crystal & space group & case & functional & remark & result \\
\hline
VRh & #65 & +1.6% [001] uniaxial strain & HSE06 hybrid DFT & - & lowest optical phonon at the zone centre (negative if imaginary) 153.2 cm⁻¹ \\
Nb3WCN2 & #44 & - & PET-MAD-S 1.6 (machine-learned potential) & - & energy of formation -0.76 eV/atom \\
Hf2TiSe4S2 & #2 & - & rVV10 & - & energy of formation -1.33 eV/atom \\
InZn2 & I4/mmm & - & PET-OMat-S (machine-learned potential) & without LO-TO splitting & top optical phonon 123 cm-1 \\
Ta4SnC2P & #187 & - & MACE-MPA-0 (machine-learned potential) & - & volume 14.5 Å³/atom \\
V7Cr & #139 & - & HSE06 hybrid DFT & - & energy of formation 0.11 eV/atom \\
PtCuGa4 & #123 & - & DFT (PBEsol) & - & density of states within about 0.2 eV of the Fermi level 0.315 states/eV per atom; shear modulus (Hill average) 25.14 GPa; Young's modulus (Hill average) 70.03 GPa; elastic constant C11 139.0 GPa; elastic constant C12 82.97 GPa; elastic constant C13 98.57 GPa \\
Li7O2Cl3 & I4/mmm & - & DFT (PBEsol) & - & shear modulus (Hill average) 32.18 GPa; Young's modulus (Hill average) 78.94 GPa; elastic constant C11 90.50 GPa; elastic constant C12 25.12 GPa; elastic constant C13 29.59 GPa \\
BaTa2S6 & #162 & - & HSE12s & - & elastic Debye temperature 188.9 K \\
YMoN3 & #40 & biaxial ε∥ = -0.75%, (010) plane & r2SCAN meta-GGA & without LO-TO splitting & top optical phonon 935 cm-1 \\
Sn2Pb3Si3 & #35 & biaxial ε∥ = +0.5%, (001) plane & PET-MAD-S 1.6 (machine-learned potential) & - & lowest optical phonon at the zone centre (negative if imaginary) 24.45 cm⁻¹ \\
Sc3Ti3W2Zn4 & I4/mmm & - & DFT-LDA & doubtful: it includes the strain energy of another functional's geometry & energy of mixing from Ti3WZn2 and Sc3WZn2 in the P4/mmm structure 27.94 meV/atom \\
LaNi3Cu2 & #191 & biaxial ε∥ = +1.2%, (0001) plane & r2SCAN meta-GGA & - & strain normal to the (0001) plane -0.805 % \\
LaZnAl2Ge & #42 & - & r2SCAN meta-GGA & - & lattice constant a 6.021 Å; lattice constant b 6.026 Å; lattice constant c 10.98 Å; density 5.516 g/cm³; mean distance to the nearest neighbour 2.662 Å; mean distance from Ge to its 5 nearest neighbours 2.639 Å \\
MoSeTe & P-3m1 & on the lattice of ZrSeTe & LDA+SOC & - & net moment 0.00 μB/atom \\
CsSrInCl6 & #149 & - & LC-ωPBE+SOC & - & calculated smallest direct gap 10.80 eV \\